When substitutional gold adjacent to iron in an interstitial position in c-elemental silicon (charge +1, spin 1, about Cs symmetry, nucleus: Si with 4 Si at 2.35 to 2.36 Å, 4.94 Å from the atom with the most spin) is calculated with HSE (remark: may be spin-contaminated; the isotropic part lacks core polarization), the isotropic ²⁹Si hyperfine coupling a is 10.5 MHz and the axial ²⁹Si hyperfine coupling b (A∥ = a + 2b) is 1.93 MHz. When a phosphorus dopant on a silicon site adjacent to fluorine in an interstitial position in 4H-carborundum [P63mc] (4H polytype, charge +1, spin 1/2, on the quasi-cubic site of Si, about C1 symmetry, nucleus: Si with 4 C at 1.87 to 1.89 Å, 4.39 Å from the atom with the most spin) is calculated with HSE (remark: this charge is never the stable one; the isotropic part lacks core polarization), the isotropic ²⁹Si hyperfine coupling a is -15.8 MHz and the axial ²⁹Si hyperfine coupling b (A∥ = a + 2b) is -2.76 MHz.